[RPA, on RPBE's structures] monoclinic Pd2ZnSi(1 0 0) slab in #4, sites: 1: adsorption energy of H in the RPA = 0.04 eV
[DFT-r2SCAN] Hf4AsN4Te in P2/m, (111) surface: surface energy = 1.0 J/m2
[r2SCAN+rVV10] Cd6Te5S in P3m1, (11-20) surface: surface energy = 0.3 J/m2
[DFT-r2SCAN] tetragonal CaAlBO4 in #82: density = 2.89 g/cm³, energy above competing phases = 62 meV/atom, cohesive energy = 6.39 eV/atom
[the study of a defect (r2SCAN+rVV10, against HSE06's band edges)] rhombohedral ZnAlSbTe in #160, point defect H_i: defect's formation energy in mid-gap, under the growth that favours it = 1.73 eV
[r2SCANh] monoclinic BiCu24As7S32 in #8: magnetic moment = 0.0 μB/atom
[DFT-HSE06] triclinic Ca2GaSb(BO3)4 in #2: computed band gap = 5.4 eV
[DFT-r2SCAN] rhombohedral Ti6Ta3Au4C6(0001) slab in #166: surface energy = 0.9 J/m2
[DFT-r2SCAN] tetragonal Na3NbO4 in #91: shear modulus = 52 GPa, Young's modulus = 126 GPa
[DFT-r2SCAN] Cs2MgBr4 in I4/mmm: magnetic moment = 0.0 μB/atom
[DFT-r2SCAN] tetragonal Cd4Ti8N7 in #99: density = 6.47 g/cm³, energy above competing phases = 87 meV/atom, cohesive energy = 5.36 eV/atom, states at Fermi level = 0.40 per eV per atom
[DFT-HSE06] cubic MgSeO4·2H2O in #220: computed least direct gap = 6.09 eV